First-principles data

* loss of one H atom from a ligand of adsorbed Mo(acac)2 yielding Mo(CH₃C(O)CC(CH₃)O)(acac)* and H* on Mo(110), acac: acetylacetonate: harmonic transition-state theory on rev-vdW-DF2 (remark: this method missed its lab check on barriers) lg(k_fwd/s⁻¹) at 200 °C 1.7, lg(k_fwd/s⁻¹) at 300 °C 3.7, lg(k_fwd/s⁻¹) at 400 °C 5.2, base-10 logarithm of the per-site reverse rate constant in s⁻¹ at 300 °C and unit coverages -1.7
* the reaction cyclo[C(CHC)CHCHCHCHCH]* + O* → cyclo[C(CHC)CHCCHCHCH]* + OH* on Ru(0001): harmonic transition-state theory on r2SCAN+rVV10//rev-vdW-DF2 (remark: the same calculation in rev-vdW-DF2 missed its lab check on barriers) log10 of the forward rate constant in s⁻¹ at 200 °C, per site at unit coverages -5.5, log10 of the forward rate constant in s⁻¹ at 300 °C, per site at unit coverages -2.2, log10 of the forward rate constant in s⁻¹ at 400 °C, per site at unit coverages 0.1, base-10 logarithm of the per-site reverse rate constant in s⁻¹ at 300 °C and unit coverages 6.5